- a-InGaZnO4 (cooling rate 270 K/ps), Ga atom (bonded to 4 O; 2.54 Å from the defect) at an O vacancy holding one H (charge +1; as H on metal; the missing O was bonded to 1 In and 3 Zn; nearest metals Zn at 1.9 Å, Zn at 2.3 Å, In at 2.6 Å, Zn at 2.9 Å and Ga at 3.2 Å): r2SCAN meta-GGA (remark: not checked against measurements; a learned potential made the glass; includes a lasting rearrangement of the glass; without the cell's charged background, about 0.2 eV higher per unit of positive charge; with the core hole its sign may differ) initial-state Ga 1s core-level binding energy shift relative to the Ga average in the defect-free film -0.12 eV, initial-state Ga 1s core-level binding energy shift relative to the same atom in the defect-free structure -0.03 eV